Calculations on AuFeI4 in I-4 with HSE (remark: not the ground state) yield a maximum atom-resolved spin moment of 3.827 Bohr magnetons.